DFT results

r2SCAN ΔSCF on r2SCAN+rVV10 geometries gives a Ga atom (in a molecule with no bond to the surface; bonded to 3 C) of intact adsorbed GaEt3 on bare CoSi2(111), ending in a Si-Co-Si trilayer (coverage 0.91 per nm²) (remark: not checked against measurements; at best metastable, as a reacted form is lower) an initial-state part of the Ga 2p3/2 shift (relative to Ga bonded to 3 C in gaseous GaEt3, after adding the adsorbate-free surface's work function) of 0.10 eV.